Formula & Space group & Case & Method & Result \\
\hline
rhombohedral ZrLaSb₂ & #166 & 121Sb Mössbauer parameters & r²SCAN+rVV10 & Sb isomer shift δ (vs. InSb) 1.28 mm/s; Sb quadrupole coupling constant 0.48 mm/s; Vzz(Sb) -1.09 ×10²¹ V/m²; ηQ(Sb) 0.00 \\
tetragonal RhMnYSi₂ & #119 & - & DFT (r2SCAN) & 11 component of the elastic stiffness tensor in Voigt notation 229 GPa; 12 component of the elastic stiffness tensor in Voigt notation 89.3 GPa; 13 component of the elastic stiffness tensor in Voigt notation 86.5 GPa; 33 component of the elastic stiffness tensor in Voigt notation 234 GPa; 44 component of the elastic stiffness tensor in Voigt notation 93.2 GPa; 66 component of the elastic stiffness tensor in Voigt notation 90.8 GPa \\
rhombohedral Zn₁₅Ir₂Y₂ & #166 & - & DFT (r2SCAN) & bulk resistivity times mean free path along the axis where the product is largest 24.4 ×10⁻¹⁶ Ω m² \\
monoclinic ZnPdCa & #12 & - & DFT (r2SCAN) & modulus of the palladium nuclear quadrupole coupling e²Qq/h 98.3 MHz; highest NQR transition frequency for Pd 26.9 MHz; Vzz(Zn) -2.58 ×10²¹ V/m²; ηQ(Zn) 0.85; modulus of the zinc nuclear quadrupole coupling e²Qq/h 7.60 MHz; highest NQR transition frequency for Zn 2.06 MHz \\
orthorhombic Pt₅SrSi₂ & #71 & - & DFT (r2SCAN) & bulk resistivity times mean free path along the axis where the product is largest 32.9 ×10⁻¹⁶ Ω m² \\
orthorhombic sodium molybdate (Na₂MoO₄) & #70 & - & DFT (r2SCAN) & Vzz(Na) -1.79 ×10²¹ V/m²; ηQ(Na) 0.50; modulus of the sodium nuclear quadrupole coupling e²Qq/h 4.49 MHz; highest NQR transition frequency for Na 2.34 MHz; Vzz(Mo) -5.49 ×10²¹ V/m²; ηQ(Mo) 0.65 \\
BaAuF & Cmcm & - & r²SCAN+rVV10 & DOS(EF) 0.063 per eV per atom \\
triclinic C₁₄H₁₈O₁₂S₂Zn & #2 & - & r²SCAN+rVV10 & Zn 3d orbital occupancy per atom 10; DOS-weighted average of E − E_VBM over occupied Zn 3d states -4.42 eV; H 1s orbital occupancy per atom 0.5; DOS-weighted average of E − E_VBM over occupied H 1s states -6.78 eV; C 2p orbital occupancy per atom 2.6; DOS-weighted average of E − E_VBM over occupied C 2p states -5.01 eV \\